DFT results

NiScSn (Pnma), (100) face, d_slab = 6.6 Å by HSE12 (remark: doubtful: it includes the strain energy of another functional's geometry) → surface energy 1.62 J/m2
CeClTe, (001)-cut slab, around 8 Å in thickness by LDA (VWN) → net magnetic moment 0.33 μB/atom
calcium monoaluminate (P2₁/m), Na_Al defect (site 1 of 2), 1/8 substitution by r2SCAN → lattice constant a 5.649 Å, lattice constant b 3.775 Å, lattice constant c 7.196 Å, mean distance from the doped site to its 6 nearest neighbours 2.199 Å, change in volume per atom 4.000 %
CdAlSbS (R3m) by N12 → hole mass (harmonic mean over directions) 0.186 m_e
A15 Mo₃Pt (Pm-3n), Li_Pt defect, 1/8 substitution by SCAN+rVV10 (remark: doubtful: it includes the strain energy of another functional's geometry) → substitution energy 1.95 eV
Pt₄Sb₄Zr₃ (I-42m), neutral V_Sb defect (8-fold site), 33-atom supercell, elemental reference states by optB88-vdW (remark: doubtful: it includes the strain energy of another functional's geometry) → formation energy 4.20 eV
Cu₃Pt₄Sn (I4/mmm), neutral Nᵢ defect, 32-atom supercell, elemental reference states by r²SCAN+D3(BJ)-ATM → formation energy 3.19 eV
AuScY₂ (Imm2), (010) face, d_slab = 12.7 Å by PBEsol → density of states within about 0.2 eV of the Fermi level 1.478 states/eV per atom
AlN₆Sc₄Y (Pmmm), Ti_Sc defect (site 2 of 2), 1/8 substitution by AM05 → computed gap between filled and empty levels 0.000 eV
LuBiO3 (Pnma), (100) surface, 6.1 Å film by HSE06 → computed smallest direct gap 3.716 eV
InMg₅ (Amm2) by PBEsol → density of states within about 0.2 eV of the Fermi level 0.394 states/eV per atom
ordered In₀.₈Ga₀.₂Te (Immm) by PET-MAD-S 1.6 (machine-learned potential) → shear modulus (Hill average) 17.48 GPa, Young's modulus (Hill average) 45.70 GPa, Poisson's ratio (Hill average) 0.307, longitudinal speed of sound in a polycrystal 3.085 km/s, transverse speed of sound in a polycrystal 1.627 km/s, elastic Debye temperature 175.6 K
Y2Ni6AlTl3 (C2/m) by PET-OMat-S (machine-learned potential) → shear modulus (Hill average) 43.05 GPa, Young's modulus (Hill average) 113.7 GPa, highest zone-centre vibration of the computed cell 360.1 cm⁻¹, energy of mixing from YNi3Al2 and YNi3Tl2 in the Cmmm structure 6.417 meV/atom, Poisson's ratio (Hill average) 0.320, longitudinal speed of sound in a polycrystal 4.176 km/s
C₃Hf₄MoN₂ (R-3m), neutral V_Hf defect (site 1 of 2), 30-atom simulation cell by r2SCAN → mean outward shift of the defect site's first shell of neighbours 0.122 Å, largest shift of a host atom 0.139 Å
BaK₂MnO₈V₂ (P-3m1), neutral Vac_K defect, 28-atom simulation cell by PBEsol → computed gap between filled and empty levels 0.017 eV
C₂PtTi₃ (P6₃/mmc), Si_C defect, 1/16 substitution by PET-OMat-S (machine-learned potential) → substitution energy 3.59 eV
Ag₆CaY₂ (P6/mmm), neutral V_Y defect, 27-atom supercell, elemental reference states by vdW-DF-cx (remark: doubtful: it includes the strain energy of another functional's geometry) → formation energy 3.03 eV
CoI₄Rb₂ (P2₁/m), neutral Coᵢ defect, 28-atom simulation cell by PBEsol → net spin moment of the cell 13 μB, largest spin moment on one atom 2.196 μB
Ni5Cu4 (I4/mmm), (001) surface, 3.5 Å film by r2SCAN (remark: doubtful) → net magnetic moment 0.45 μB/atom
Rh3In2S2 (R-3m) by HSE06 → formation energy -0.72 eV/atom
tetragonal Ge₃Ru₂, Tc_Ru defect (site 1 of 3), 1/16 substitution by PBEsol → substitution energy 0.89 eV
Ca₃LaNi₈ (R3m), neutral V_Ca defect (next to 3 Ca, 1 La and 12 Ni), 36-atom simulation cell by PBEsol → density of states within about 0.4 eV of the Fermi level 0.805 states/eV per atom
Ti2HgBr4 (C2/m) by PBEsol+DMFT → largest lasting moment of a d shell in the paramagnet 0.230 μB, largest instantaneous moment of a d shell 1.605 μB
Ti4SnTe8 (F-43m), (001) surface, 5.6 Å film by HSEsol → computed band gap 0.42 eV